Formula; Case; Method; Remark; Lower limit of log10 of the uptake rate on O-precovered W divided by that on SiO2 at 150 °C; Upper limit of log10 of the uptake rate on O-precovered W divided by that on SiO2 at 150 °C
W(110) with 0.5 ML O in threefold hollows (2×1) versus amorphous SiO2 with 4.1 OH per nm²; initial uptake of bis(cyclopentadienyl)ruthenium with no inhibitor, precursor partial pressure 10 Pa; transition-state theory on optB88-vdW//r²SCAN+rVV10 (no better than guessing on published processes); "r2SCAN+rVV10 missed its lab check on sticking probabilities; first steps on ideal surfaces, not a film's selectivity; one patch of a glass that a learned potential made; the limits are for a further step that takes 1 s or no time; the slab has a lower form; this approach missed its lab check on selectivity; uptake on O-covered W may be too high"; 11.0; 12.1